Task: estimate the DFT-r2SCAN result for TiAl2 in I4/mmm, #139.
Answer: a 2.934 Å and c-axis lattice parameter 11.09 Å

Task: estimate the r2SCAN+D3(BJ) result for Pd3Pt3AlIn in C2/m, #12.
Answer: atomic volume 15.1 Å3/atom

Q: What does DFT-HSE06 give for a neutral Te vacancy (site 3 of 7) in W4STe7 in P3m1 (36-atom cell)?
A: The calculated width of the largest electronic gap close to E_F is 0.414 eV, the calculated gap between the highest occupied and lowest unoccupied levels is 0.414 eV, the net spin magnetisation per cell is 0.000 μB and the maximum site-projected spin moment is 0.000 μB.

Task: estimate the WC result for a (11-20) slab of YZrHCl in R3m, #160 (thickness t = 7.0 Å) (remark: doubtful: the gap is so narrow that the bands may be crossed or inverted).
Answer: calculated direct band gap 0.119 eV

Task: estimate the DFT-HSE06 result for a (010) slab of RhSbO4 in P21/c, #14 (thickness t = 6.9 Å).
Answer: calculated direct band gap 2.235 eV

Q: What does DFT-PBEsol give for Ti4Mo3 in R-3m, #166?
A: The K_0 is 176 GPa.

Q: What does DFT-HSE06 give for a tin-for-aluminum substitution in Pt2CuAl in I4/mmm, #139 (1/8 substitution) (remark: doubtful)?
A: The ΔE_sub is 1.53 eV.

Task: estimate the HSE03 result for W2Mo2Ir3Pt in Pmm2, #25.
Answer: N(E) within ~0.4 eV of E_F 0.480 states/eV per atom

Q: What does DFT-r2SCAN give for a lithium-for-palladium substitution in LaPt4Pd in P-6m2, #187 (1/6 substitution)?
A: The ΔE_sub is -0.53 eV.

Task: estimate the DFT (LDA) result for a neutral H interstitial in Pt7Cu5 in Pmm2 (36-atom cell).
Answer: N(E) within ~0.4 eV of E_F 0.731 states/eV per atom

Q: What does DFT-r2SCAN give for RuIrCo2Zn12 in Fmm2, #42?
A: The N(E) within ~0.4 eV of E_F is 0.418 states/eV per atom.

Task: estimate the DFT-HSE06 result for a silicon-for-gallium substitution (site 2 of 5) in Ga5Al2Sb7 in Cm, #8 (1/15 substitution).
Answer: calculated width of the largest electronic gap close to E_F 0.497 eV and calculated gap between the highest occupied and lowest unoccupied levels 0.000 eV

Q: What does DFT-r2SCAN give for CuMnGaSeS2 in P1, #1 (remark: not the ground state; doubtful: it includes the strain energy of another functional's geometry)?
A: The CuMnGaS3–CuMnGaSe3 mixing energy (Cm endmembers as reference) is 0.815 meV per atom.

Task: estimate the r2SCAN+rVV10 result for the (11-20) surface of LaNiO6I in P312 (5.2 Å film).
Answer: ionization potential (IP) 6.21 eV

Task: estimate the DFT-HSE06 result for CaZrSi2O7 in C2.
Answer: calculated width of the largest electronic gap close to E_F 6.606 eV and calculated gap between the highest occupied and lowest unoccupied levels 6.606 eV

Task: estimate the mBEEF result for a neutral gallium vacancy defect in Hf6RuGa2 in P-62m, #189 (27-site supercell).
Answer: N(E) within ~0.4 eV of E_F 0.998 states/eV per atom